Calculated properties

HSE06 gives LaIrSn (space group P31m) a N(E) within ~0.4 eV of E$_{F}$ of 0.466 states/eV per atom. r²SCAN+rVV10 gives Mn substituting for V (site 3 of 3) in V3WAl2C2 (space group P3m1) (1 in 12) a N(E) within ~0.4 eV of E$_{F}$ of 0.531 states/eV per atom, a spin polarization P close to the Fermi level of -1.83 % and a largest local spin magnetic moment μ$_{spin}$ of 2.753 μB.